| crystal | space group | system | functional | remark | result |
|---|---|---|---|---|---|
| LaNiGe2 | Pnma | - | PET-OMat-S (machine-learned potential) | - | formation energy -0.74 eV/atom |
| BaAu4Bi | F-43m | Sr incorporated on the Ba sublattice (SrBa), 25% Sr substitution | r2SCAN+D3(BJ)-ATM | - | density of states within about 0.4 eV of the Fermi level 0.302 states/eV per atom |
| Co3Pt(100) surface | I4/mmm | slab thickness = 5.4 Å | r2SCAN | doubtful: it includes the strain energy of another functional's geometry | surface energy 2.22 J/m2 |
| In6Se5S | P3m1 | Ga substituting for In (site 2 of 6), 1 in 18 | HSE06+D3(BJ) | doubtful: it includes the strain energy of another functional's geometry | substitution energy -0.08 eV |
| AuNi3In | C2/m | - | PBEsol | - | density of states within about 0.4 eV of the Fermi level 1.074 states/eV per atom |
| Ga4Al3P7 | I-4m2 | O incorporated on the P sublattice (OP) (site 3 of 4), 7.14% O substitution | AM05 | - | theoretical gap between filled and empty levels 0.000 eV |
| BaSrAl2(110) surface | Cmcm | slab thickness = 13.1 Å | LDA | - | surface energy 0.83 J/m2 |
| HgGeSe(110) surface | Pmn21 | slab thickness = 16.6 Å | HSE12 | - | electron affinity 4.42 eV |